First-principles data

formula & space group & method & remark & result & measured \\
\hline
Ni2In-type MnNiGe & - & DFT-r2SCAN & - & largest local moment 3.77 Bohr magnetons; saturation magnetic polarisation J$_s$ 0.00 T; modulus of the electron spin polarization P(E$_F$) 0.00 %; E(lowest non-FM order) − E(FM) -16.7 meV per magnetic atom & - \\
Co3(AsO4)2·8H2O & C2/m & r2SCAN+U+rVV10 & the magnetic order is undecided & largest local moment 2.63 Bohr magnetons; saturation magnetic polarisation J$_s$ 0.11 T; E(lowest non-FM order) − E(FM) -2 meV per magnetic atom & - \\
CoMnV$_4$O$_{12}$ (cobalt manganese vanadium oxide) & C2/m & r2SCAN+U & the magnetic order is undecided & largest local moment 4.10 Bohr magnetons; saturation magnetic polarisation J$_s$ 0.12 T; E(lowest non-FM order) − E(FM) -1 meV per magnetic atom & - \\
zincblende MnTe & - & r2SCANh & - & largest local moment 4.47 Bohr magnetons; saturation magnetic polarisation J$_s$ 0.00 T; E(lowest non-FM order) − E(FM) -65 meV per magnetic atom & MnTe (NiAs type, P63/mmc): ordered moment 5 μB (for Mn) \\
GaRuO$_4$ (gallium ruthenium oxide) & Cmmm & DFT-r2SCAN & - & largest local moment 1.51 Bohr magnetons; saturation magnetic polarisation J$_s$ 0.00 T; modulus of the electron spin polarization P(E$_F$) 0.00 %; E(lowest non-FM order) − E(FM) -31 meV per magnetic atom & - \\
Ca-Ni-Cu compound Ca$_2$Ni$_5$Cu$_{12}$ & R$\bar{3}$m & DFT-r2SCAN & - & largest local moment 0.34 Bohr magnetons; saturation magnetic polarisation J$_s$ 0.04 T; modulus of the electron spin polarization P(E$_F$) 3 %; E(lowest non-FM order) − E(FM) 5 meV per magnetic atom & - \\
Sc-Fe-Co compound ScFeCo$_2$ & R$\bar{3}$m & revTPSS & - & largest local moment 2.46 Bohr magnetons; saturation magnetic polarisation J$_s$ 1.00 T; modulus of the electron spin polarization P(E$_F$) 41 %; E(lowest non-FM order) − E(FM) 88 meV per magnetic atom & - \\
Th-Mn-Co compound Th$_2$Mn$_2$Co$_{15}$ & R$\bar{3}$m & DFT-r2SCAN & - & largest local moment 3.48 Bohr magnetons; saturation magnetic polarisation J$_s$ 1.40 T; modulus of the electron spin polarization P(E$_F$) 51 %; E(lowest non-FM order) − E(FM) 40 meV per magnetic atom & - \\
filled skutterudite SrFe$_4$Sb$_{12}$ & - & DFT-r2SCAN & - & largest local moment 1.46 Bohr magnetons; saturation magnetic polarisation J$_s$ 0.00 T; modulus of the electron spin polarization P(E$_F$) 0.00 %; E(lowest non-FM order) − E(FM) -46 meV per magnetic atom & - \\
Fe3Pd8 & C2/m & DFT-r2SCAN & - & largest local moment 3.52 Bohr magnetons; saturation magnetic polarisation J$_s$ 0.90 T; modulus of the electron spin polarization P(E$_F$) 50 %; E(lowest non-FM order) − E(FM) 39.9 meV per magnetic atom & - \\
Sc$_3$FeAl$_3$Ge$_2$ (scandium iron aluminum germanide) & P$\bar{6}$2m & DFT-r2SCAN & - & largest local moment 1.56 Bohr magnetons; saturation magnetic polarisation J$_s$ 0.00 T; modulus of the electron spin polarization P(E$_F$) 0.00 %; E(lowest non-FM order) − E(FM) -52 meV per magnetic atom & - \\
Mn$_4$As$_3$ (manganese arsenide) & C2/m & DFT-r2SCAN & the magnetic order is undecided & largest local moment 4.00 Bohr magnetons; saturation magnetic polarisation J$_s$ 0.41 T; modulus of the electron spin polarization P(E$_F$) 26 %; E(lowest non-FM order) − E(FM) -79 meV per magnetic atom & - \\